clean Si(001)-2×1, strained by −3.0% in its plane, neutral C atom on Si's site, 2.22 nm² cell by r2SCAN+rVV10 => mean length of the C atom's bonds to the host (in the top atomic layer) 1.83 Å, mean length of the C atom's bonds to the host (in the second atomic layer) 1.96 Å, mean length of the C atom's bonds to the host (in the third atomic layer (between the dimer rows)) 1.98 Å, mean length of the C atom's bonds to the host (in the fourth atomic layer (between the dimer rows)) 1.99 Å, mean length of the C atom's bonds to the host (in the fourth atomic layer (under a dimer row)) 1.95 Å, mean length of the C atom's bonds to the host (in the sixth atomic layer) 1.98 Å